Formula	Symmetry	System	Functional	Remark	Isotropic hyperfine parameter a for zirconium-91 [MHz]
hafnium zirconate	No. 7	W-vacancy pair (WHf–VO), polar orthorhombic phase, Hf and Zr in alternate (001) planes, charge -1, spin 1/2, on the O site with 1 Hf and 2 Zr at a mean 2.11 Å, about C1 symmetry, nucleus: Zr with 6 O at 2.15 to 2.40 Å and 1 W at 2.81 Å, 2.81 Å from the atom with the most spin	DD-PBE0 on HSE06 geometries	hardly checked against measurements for such a metal; this charge is never the stable one; the ground state is unsure; the isotropic part is numerically unsure by about 3 MHz; the isotropic part lacks core polarization	17.2
m-zirconium(IV) oxide	-	Zr-site Os (OsZr), charge +2, spin 1, about C1 symmetry, nucleus: Zr with 7 O at 2.04 to 2.27 Å, 3.46 Å from the atom with the most spin	r²SCAN on HSE06 geometries	hardly checked against measurements for such a metal; the isotropic part is numerically unsure by about 3 MHz; the isotropic part lacks core polarization; in a test radical the isotropic part was over 25% off the all-electron value	-5.97